Calculated properties

4H-Ag (P63/mmc), +4.5% shear deformation between [0001] and [11-20]
functional: PBE+D3(BJ)
remark: doubtful: the differences between the cells may be largely numerical noise or rounding
DOS within ~0.2 eV of EF: 0.274 states/eV per atom

TiSbSe2Te2 (Pm)
functional: r2SCAN
DOS within ~0.2 eV of EF: 0.360 states/eV per atom

Fe5Mo3 (Im-3m), (111) biaxial strain, ε∥ = +3.6%, ε⊥ = 0
functional: PBE
DOS within ~0.2 eV of EF: 1.107 states/eV per atom
spin polarization around the Fermi energy: 39.89 %
largest local magnetic moment (spin contribution): 2.616 μB
strain energy per atom: 43.75 meV/atom
avg. in-plane stress (+ = tension): 13.59 GPa

Pt3NiGe2Si2 (Pm), +2.4% (001) biaxial strain
functional: PBE
DOS within ~0.2 eV of EF: 0.273 states/eV per atom
strain energy per atom: 11.59 meV/atom
avg. in-plane stress (+ = tension): 4.921 GPa

MoCSi (I4mm), +1.6% (001) biaxial strain
functional: PBEsol
DOS within ~0.2 eV of EF: 0.415 states/eV per atom
average electron speed at the Fermi level: 4.440 10⁵ m/s
strain energy per atom: 6.354 meV/atom
avg. in-plane stress (+ = tension): 5.709 GPa

AuAl2 (Fm-3m), at the lattice parameters of AuIn2
functional: r2SCAN
DOS within ~0.2 eV of EF: 0.344 states/eV per atom
average electron speed at the Fermi level: 10.74 10⁵ m/s

Heusler LaAg2In
functional: RPBE
DOS within ~0.2 eV of EF: 0.401 states/eV per atom
average electron speed at the Fermi level: 6.215 10⁵ m/s

ordered Ta0.5Nb0.5N (Pmm2)
functional: revPBE
DOS within ~0.2 eV of EF: 0.056 states/eV per atom

HfSnSe2Te2, sheet
functional: PBEsol
remark: doubtful
DOS within ~0.2 eV of EF: 0.197 states/eV per atom

TiCoIrAl (P4mm)
functional: vdW-DF-cx
DOS within ~0.2 eV of EF: 0.837 states/eV per atom
average electron speed at the Fermi level: 2.331 10⁵ m/s
spin polarization around the Fermi energy: 0.13 %
largest local magnetic moment (spin contribution): 0.360 μB

GaN (P-6m2)
functional: PBEsol
DOS within ~0.2 eV of EF: 0.277 states/eV per atom
average electron speed at the Fermi level: 5.010 10⁵ m/s
ΔE relative to the WZ phase: 831.0 meV/atom

ZrSnSe4 (P2/m), -3% biaxial strain in the (100) plane
functional: LDA
remark: doubtful: the k-mesh, or the interpolation on it, may be too coarse
DOS within ~0.2 eV of EF: 0.249 states/eV per atom

MnVN2 (R-3m), -2% [11-20] uniaxial strain
functional: PBE
DOS within ~0.2 eV of EF: 0.700 states/eV per atom
average electron speed at the Fermi level: 3.554 10⁵ m/s
spin polarization around the Fermi energy: 8.99 %
largest local magnetic moment (spin contribution): 2.591 μB
strain energy per atom: 4.301 meV/atom
stress along the uniaxial loading direction (positive for tension): -7.605 GPa

Pd4GeSi (P-6m2), on the lattice of Ni4GeSi
functional: r2SCAN
DOS within ~0.2 eV of EF: 0.305 states/eV per atom

TiNbO4 (Cmmm)
functional: PBE
DOS within ~0.2 eV of EF: 0.596 states/eV per atom

NaCl-type AlAs, +3% (001) biaxial strain
functional: PBEsol
DOS within ~0.2 eV of EF: 0.414 states/eV per atom
average electron speed at the Fermi level: 7.312 10⁵ m/s
strain energy per atom: 19.20 meV/atom
avg. in-plane stress (+ = tension): 5.127 GPa

1T-FeCl2 (P-3m1), initial structure: 1T (octahedral)
functional: PBEsol
DOS within ~0.2 eV of EF: 0.757 states/eV per atom
average electron speed at the Fermi level: 1.585 10⁵ m/s
spin polarization around the Fermi energy: -100 %
largest local magnetic moment (spin contribution): 3.422 μB
experiment: FeCl2 (hexagonal, R-3m): ordered moment 4.4 μB (for Fe, neutron diffraction)

Ca2CuO2Br2, 2D sheet, strained +1.6% along both in-plane axes
functional: LDA
DOS within ~0.2 eV of EF: 0.145 states/eV per atom
strain energy per atom: 6.477 meV/atom
mean normal membrane stress (tension positive): 2.945 N/m

TaWN2 (Imm2), +2.25% shear deformation between [100] and [001]
functional: PBEsol
DOS within ~0.2 eV of EF: 0.352 states/eV per atom
average electron speed at the Fermi level: 5.412 10⁵ m/s

MoSb (P63/mmc)
functional: RPBE
DOS within ~0.2 eV of EF: 0.614 states/eV per atom

TiNbMo2 (Imm2), +0.8% [100] uniaxial strain
functional: PBE
DOS within ~0.2 eV of EF: 0.884 states/eV per atom
average electron speed at the Fermi level: 4.129 10⁵ m/s
strain energy per atom: 0.848 meV/atom
stress along the uniaxial loading direction (positive for tension): 1.813 GPa

Ru4Co3 (R3), at 10 GPa
functional: PBE
DOS within ~0.2 eV of EF: 1.306 states/eV per atom

Ti3MoN2 (Imm2), +0.75% [010] uniaxial strain
functional: LDA
DOS within ~0.2 eV of EF: 0.690 states/eV per atom
strain energy per atom: 0.715 meV/atom
stress along the uniaxial loading direction (positive for tension): 2.331 GPa

MnNiP (P-62m)
functional: LDA
DOS within ~0.2 eV of EF: 0.681 states/eV per atom
spin polarization around the Fermi energy: -44.22 %
largest local magnetic moment (spin contribution): 2.678 μB

In2S2Te (I4/mmm)
functional: PBEsol
DOS within ~0.2 eV of EF: 0.798 states/eV per atom

CoPt3Ge2Si2 (Pm)
functional: SCAN
DOS within ~0.2 eV of EF: 0.272 states/eV per atom

TaNbSi2 (R-3m), at 20 GPa
functional: r2SCAN
DOS within ~0.2 eV of EF: 0.539 states/eV per atom

CdSn2CuO4 (P4mm), at 1 GPa
functional: LDA
remark: doubtful
DOS within ~0.2 eV of EF: 0.123 states/eV per atom

Ti3Co3GeSi2 (P-62m)
functional: PW91
DOS within ~0.2 eV of EF: 0.776 states/eV per atom

KCaWNbO6 (F-43m), at 5 GPa
functional: PBEsol
DOS within ~0.2 eV of EF: 0.227 states/eV per atom

VIrSi2 (Pmc21)
functional: TPSS
DOS within ~0.2 eV of EF: 0.470 states/eV per atom

Tl (Fm-3m), +3% shear deformation between [001] and [110]
functional: LDA
DOS within ~0.2 eV of EF: 0.516 states/eV per atom
average electron speed at the Fermi level: 11.94 10⁵ m/s
strain energy per atom: 0.747 meV/atom
shear stress: 0.196 GPa